First-principles data

1. a-SiO2, surface OH number density = 4.1 per nm², etch step (*O)2SiF(OH) + HF(g) + H2O(g) → (*O)2SiF2 + H2O(g) + H2O(g) (HF replacing OH, with H2O as the proton's relay), at a site where one Si atom starts bonded to F at 1.59, O at 1.59, O at 1.61, O at 1.63 Å, 1.45 nm² cell: rev-vdW-DF2//r²SCAN+rVV10 (remark: not checked against measurements; one patch of a glass that a learned potential made; one site of one small amorphous model; the reference surface relaxed to a lower form; the surface is metastable, as it has a lower form) ΔEco-ads of the two molecules prior to reaction (negative means binding) -1.24 eV, overall reaction energy, separated reactants to separated products -0.20 eV
2. hydrogen-passivated Si(100)-2×1 surface with one hydrogen atom on each dimer atom, etch step (*O)(*Si)(*SiH)SiF + HF(g) + H2O(g) → (*O)(*SiH)SiF2 + *SiH + H2O(g) (HF breaking the Si-Si back bond, with H2O as the proton's relay; O inserted in one of its back bonds), 1.18 nm² cell: rev-vdW-DF2//r²SCAN+rVV10 (remark: not checked against measurements) pre-reaction coadsorption energy of the two molecules (negative values indicate binding) -0.84 eV, overall reaction energy (isolated reactants to isolated products) -1.35 eV, energy of the adsorbed products relative to the separated reactants -1.66 eV, desorption energy E_des of the volatile product 0.31 eV